Computed values

With r2SCAN+rVV10, we obtain for a surface Ru atom (bonded to 6 Al and 4 Ru, and to C and O of the adsorbate; 0.1 Å above the adsorbate-free surface's top heavy atom) beside intact adsorbed CF3COOH on clean RuAl(110) surface (1.00 nm⁻² coverage) a shortest bond length Ru-Al of 2.54 Å, a longest bond length Ru-Al of 2.72 Å, a shortest bond length Ru-Ru of 2.90 Å, a longest bond length Ru-Ru of 3.04 Å, a bond length Ru-C (to the adsorbate) of 2.05 Å and a bond length Ru-O (to the adsorbate) of 2.23 Å.